Simulation summary

bare Si(111), with adatoms and rest atoms (2×2), S atom (bonded to H and C, and to Si of the surface) of intact adsorbed EtSH, coverage 0.65 per nm² | r2SCAN on r2SCAN+rVV10 geometries (remark: the real surface's full reconstruction is left out; at best metastable, as a reacted form is lower; less sure, as electrons probably drifted into a level that the hole pulls down) | Bader charge of S (with the core hole, counting its charge): -0.10 e | adsorbate's gain of Bader electrons with the core hole (which overstates the charge transfer): 0.32
ordered Hf0.5Zr0.5O2 (Pc, no. 7), nearest-neighbor Ta_{Hf}–C_{O} pair, polar orthorhombic phase, Hf and Zr in alternate (001) planes, charge 0, spin 1/2, on the O site with 2 Hf and 1 Zr at a mean 2.11 Å, about C1 symmetry, nucleus: Hf with 6 O at 2.05 to 2.25 Å and 1 C at 2.23 Å, 2.23 Å from the atom with the most spin | DFT-HSE06 (remark: hardly checked against measurements for such a metal; this charge is never the stable one; the isotropic part lacks core polarization) | isotropic ¹⁷⁷Hf hyperfine coupling a: -11.5 MHz | axial ¹⁷⁷Hf hyperfine coupling b (A∥ = a + 2b): 0.61 MHz
Al0.67Sc0.33N (wurtzite), Zn content 8.33% and Ti content 8.33% of cation sites, stress-free, one quasi-random Al24Sc16Ti4Zn4N48 cell, uniform polarization reversal through the layered hexagonal structure | HSE06 on r2SCAN+rVV10 geometries (remark: not checked against measurements) | switching barrier: 47.5 meV per formula unit
the reaction HCOOH* → COOH* + H* on Ru(0001) precovered with 1.3 dmpd per nm², 1.59 nm² cell, dmpd: 2,4-dimethylpentadienyl | RPBE//rev-vdW-DF2 (remark: the saddle has no imaginary mode on a rigid slab; the clean surface's cell may differ in width) | energy of the transition state less that on the clean surface, both relative to the gas: 0.08 eV
hydroxylated monoclinic ZrO2(-111), with 4.5 bridging OH per nm², adsorbed product of the step O-H* + (O)2Zr(NMe2)2* → (O)3Zr(NMe2)* + HNMe2 (earlier: Zr(NMe2)4 binds at O-H and loses NMe2 as HNMe2, then the grafted group loses NMe2 as HNMe2 to another O-H), coverage 0.75 per nm² | r2SCAN on r2SCAN+rVV10 geometries (remark: the product may have lower forms) | shift of the vacuum level by the adsorbate (relative to the adsorbate-free surface): 0.19 eV
gallium in place of an tantalum atom in amorphous TaC, mean over sites | PBEsol on r2SCAN geometries (remark: not checked against measurements; a learned potential made the glass; some hops end in hardly any well; other atoms move most in some hops; some hops don't start from their lowest state; sites were chosen for an easy hop of the host's atom) | barrier to hop into a neighbouring Ta vacancy: 0.40 eV
4H-SiC (P63mc, no. 186), nearest-neighbor H_{i}–V_{Si} pair, on the hexagonal site of Si, net spin 1 μB at charge 0 and 2 μB at charge -1 | DFT-HSE06 (remark: may be a broken-symmetry spin state; the spin is unsure; such energies were too low in their lab check) | vertical emission energy if radiative (electron capture at charge 0): 1.42 eV | vertical photoionization energy (electron release from charge -1): 1.96 eV | vertical emission energy if radiative (hole capture at charge -1): 1.18 eV | vertical photoionization energy (hole release from charge 0): 1.72 eV
O-deficient, Eu-doped monoclinic Hf0.5Zr0.5O2 (P21/c), 12.5% of cation sites holding Eu and 3.12% of O sites empty for charge neutrality, stress-free, one quasi-random Hf14Zr14Eu4O62 cell | DFT-PBEsol (remark: not checked against measurements) | energy relative to the polar Pca21 phase: -25.3 meV per formula unit
O_i point defect near the interface of a-ZrO2 on a-Al2O3, 5.5 Å into the amorphous Al2O3 from interface 1, bonded to 2 Al + 1 O at charge 0, bonded to 4 Al at charge -2 | DFT-r2SCAN (remark: one site in one model; includes a wider rearrangement of the stack; not converged with the cell's size; the same calculation in HSE06 missed its lab check) | effective correlation energy U (charge -1): 0.30 eV
cubic BAs (F-43m, no. 216), H_{i} center, charge +1, Cs symmetry, local vibrational mode: the highest of 3, an asymmetric B-H-As stretch | RPBE at r2SCAN's lattice (remark: rough, as the stretch pulls hard on its neighbours) | harmonic wavenumber (64-site cell, one k-point): 2239 cm-1
rutile SnO2 (P42/mnm), vanadium (V, which isn't a vacancy) on Sn's site, in its lowest form at each charge | DFT-HSE06 (remark: the supercell may bias an open shell's anisotropy; not checked against measurements) | change in formation energy at a hydrostatic volume change of -1.5% (charge -1, Fermi level at the valence band top): -52 meV | change in formation energy at a hydrostatic volume change of +1.5% (charge -1, Fermi level at the valence band top): 48 meV | change in formation energy at -2% biaxial strain in the (001) plane (charge -1, Fermi level at the valence band top): -75 meV | change in formation energy at +2% biaxial strain in the (001) plane (charge -1, Fermi level at the valence band top): 61 meV | change in formation energy at -1% strain under uniaxial stress along [100] (charge -1, Fermi level at the valence band top): -5 meV | change in formation energy at +1% strain under uniaxial stress along [100] (charge -1, Fermi level at the valence band top): 9 meV
ordered GeSe0.25S0.75 (P-1, no. 2), Mg_{i} center, an ordered alloy | r2SCAN+rVV10 with HSE06 band edges (remark: a further charge may be stable; a lower state may be missing) | highest stable charge: 2 e
step WCl6* + H* -> WCl5* + HCl* on Si-terminated tetragonal WSi2(112) at 7.2 H per nm² precoverage, 1.24 nm² cell | RPBE//rev-vdW-DF2 (remark: the layer rearranges into a higher form than its reference, and a lower one may exist; the clean surface's value is doubtful) | energy of the transition state less that on the clean surface, both relative to the gas: 1.59 eV
RP Sr5Hf4O13, stress-free, space group Cmc21 | r2SCAN+rVV10 (remark: not checked against measurements) | share of O in the valence band edge: 0.95 | share of Hf in the conduction band edge: 0.81 | share of Sr in the conduction band edge: 0.14 | share of O in the conduction band edge: 0.05
a 2-atom Re cluster on monolayer MoSe2, unreacted with the surface | rev-vdW-DF2 (remark: the same calculation in r2SCAN+rVV10 missed its lab check; rests on an intact structure that is metastable against reacting with the surface; the flat form isn't level) | energy of the heaped or upright form less the flat-lying form: -0.52 eV
substrate-free Hf0.5Zr0.5O2 film 6 cation layers thick, cut parallel to the (101) plane of the tetragonal P42/nmc crystal, indexed on a 3.6 × 3.6 × 5.2 Å cell, Hf and Zr in alternate planes, bare, doped with 1 Ca for Hf and 1 O vacancy per 45 Å² cell, dopants in the outermost cation layer | r2SCAN on r2SCAN+rVV10 geometries (remark: not checked against measurements; the doped film is only metastable) | solution energy (taking up rock-salt CaO and giving off monoclinic HfO2): -1.550 eV per Ca | change on doping in the vacuum-level step (face near the dopants minus far face): -0.48 eV
reaction NH3* + Br* → NH2* + HBr* on Si/Ti-terminated C54-TiSi2(131) (axes a < b < c) | rev-vdW-DF2 (remark: not checked against measurements) | reaction energy (each species adsorbed separately): 1.76 eV
the reaction Zn(acac)* → Zn* + acac* on Pt(111), acac: acetylacetonate | r2SCAN+rVV10//rev-vdW-DF2 (remark: the same calculation in rev-vdW-DF2 missed its lab check) | activation barrier from the adsorbed reactant: 1.18 eV
amorphous InGaZnO4 of low density (4.75 g/cm³), O atom (bonded to 1 In, 1 Ga and 2 Zn; 3.07 Å from the defect) at an O vacancy holding one H (charge -1; as H on metal; the missing O was bonded to 3 In; nearest metals In at 1.7 Å, In at 1.7 Å, In at 2.2 Å, Zn at 3.1 Å and Zn at 3.3 Å) | DFT-r2SCAN (remark: such values missed their lab check; a learned potential made the glass; it may ionize in a larger cell; metals trap two of the electrons, and in HSE06 such forms are almost never as stable as charge +1; the sign means little, as η is near 1) | quadrupole coupling C_Q of ¹⁷O: 3.48 MHz | field-gradient asymmetry η: 0.95
hexagonal La2O3 (P-3m1), Sn on La's site, net spin 1 μB at charge 0 and 0 μB at charge -1 | HISS (remark: one charge is never the lowest (negative U); the host also self-traps holes; such values missed their lab check) | emission width at 0 K (hole capture at charge -1): 0.53 eV
layered hexagonal AlN co-doped with 8.33 cat% Ca and 8.33 cat% Zr, held flat, clamped to the wurtzite phase's (0001) plane at 0% biaxial strain, one quasi-random Al40Ca4Zr4N48 cell | DFT-PBEsol (remark: not checked against measurements) | energy relative to the wurtzite film: 319.6 meV per formula unit
single O vacancy near where Al2O3 meets the As-terminated (001) face of In0.5Ga0.5As, 3.6 Å into the amorphous Al2O3 from interface 2, the lower As-terminated (001) face of In0.5Ga0.5As against Al2O3, at a site bonded to 3 Al, Fermi level at the VBM of In0.5Ga0.5As, against O2 molecules | DFT-r2SCAN (remark: one site in one model; includes a wider rearrangement of the stack; not converged with the cell's size; not checked against measurements) | formation energy (charge 0): 6.72 eV
a-InGaO (In:Ga = 1:5), O atom (bonded to 3 Ga; 3.07 Å from the defect) at an O vacancy (charge +2; the missing O was bonded to 3 Ga; nearest metals Ga at 1.9 Å, Ga at 1.9 Å, Ga at 2.0 Å, Ga at 3.5 Å and Ga at 3.6 Å) | DFT-r2SCAN (remark: such values missed their lab check; a learned potential made the glass) | quadrupole coupling C_Q of ¹⁷O: 6.13 MHz | field-gradient asymmetry η: 0.86
LiF (100) surface, reaction Li* + F* + NH3(g) → Li(NH2)* + HF(g) at a top Li atom (originally bonded to 5 F), 1.18 nm² cell | ωB97M-V//r2SCAN+rVV10 (remark: not checked against measurements) | reaction energy of the ligand's uptake: 2.26 eV
BN (F-43m, no. 216), nearest-neighbor V_{N}–Mg_{B} pair, in its lowest form at each charge | DD-r2SCAN (remark: not checked against measurements) | relaxation volume (charge -1, Fermi level at the valence band top): 6.1 Å³ | relaxation volume (charge -1, Fermi level at the conduction band bottom): 5.5 Å³ | slope of the formation energy with tensile biaxial strain in the (001) plane (charge -1, Fermi level at the valence band top, minimum over orientations): -308 meV/% | slope of the formation energy with tensile biaxial strain in the (001) plane (charge -1, Fermi level at the valence band top, maximum over orientations): -121 meV/% | slope of the formation energy with tensile strain under uniaxial stress along [110] (charge -1, Fermi level at the valence band top, minimum over orientations): -214 meV/% | slope of the formation energy with tensile strain under uniaxial stress along [110] (charge -1, Fermi level at the valence band top, maximum over orientations): -36 meV/%
Al (Fm-3m), Ti on Al's site | DFT-r2SCAN (remark: not checked against measurements) | solution energy (against bulk Ti): -1.14 eV
InN (P63mc), (10-10) surface, wurtzite structure, 18.4 Å slab, relaxed in the 1×1 cell, cut between atomic planes 2.05 Å apart, with In and N outermost on both sides, for the outermost N atom | DFT-r2SCAN | outward displacement from the bulk site: -0.01 Å | lateral displacement from the bulk site: 0.03 Å | Bader charge: -1.43 e | shortest N-In distance: 2.041 Å
solution-phase reaction HOCl + GeH(GeH3)3 → HCl + Ge(OH)(GeH3)3 (solvent: water), undissociated molecules at 1 mol/L in pure water, no explicit solvent | DLPNO-CCSD(T)/CBS//B3LYP-D4 plus ωB97M-V/SMD solvation (remark: checked against only a few measurements) | Gibbs energy of reaction at 25 °C: -267.2 kJ/mol
corundum (Al2O3), nearest-neighbor C_{O}–C_{O} pair, charge +1, spin 1/2, about C1 symmetry, nucleus: Al with 5 O at 1.86 to 1.97 Å and 1 C at 2.04 Å, 2.78 Å from the atom with the most spin | DFT-HSE06 (remark: the isotropic part lacks core polarization) | isotropic ²⁷Al hyperfine coupling a: 111 MHz | axial ²⁷Al hyperfine coupling b (A∥ = a + 2b): 7.67 MHz
Cu2O (Pn-3m, no. 224), H_{i} center, charge 0, D2d symmetry, local vibrational mode: the highest of 2 found about its light atoms | HSE06 at r2SCAN's lattice | harmonic wavenumber: 1052 cm-1
amorphous Ga2O3, O atom (bonded to 3 Ga; 3.69 Å from the defect) at an O vacancy holding one H (charge -1; as H on metal; the missing O was bonded to 3 Ga; nearest metals Ga at 1.9 Å, Ga at 1.9 Å, Ga at 2.0 Å, Ga at 2.6 Å and Ga at 3.2 Å) | LAK on r2SCAN geometries (remark: such values missed their lab check; a learned potential made the glass; metals trap two of the electrons) | quadrupole coupling C_Q of ¹⁷O: 4.60 MHz
SiHBr3* → SiHBr2* + Br* on the Si-terminated (10-11) surface of hexagonal MoSi2 | harmonic transition-state theory on r2SCAN+rVV10//rev-vdW-DF2 (remark: the same calculation in rev-vdW-DF2 missed its lab check on barriers; the surface itself rearranges; a bond is so stretched that an adsorbate may be little more than its pieces; the saddle is mainly another motion than the bond's breaking; further bonds break past the saddle) | log10 of the backward rate constant in s⁻¹ (300 °C, per site at unit coverages): -2.8